Computed values

IrCoAl2 (P4/mmm) by DFT (PBE) -> ρ_calc 9.973 g/cm3, mean nearest-neighbor separation 2.522 Å, unit cell dimension a 2.949 Å, cell length c 5.840 Å, avg. NN distance at the Co site (8 neighbors) 2.497 Å
Ca2O6TiZr (P4/mmm), under 3 GPa pressure by DFT (PBE) -> volume per atom 12.8 Å³/atom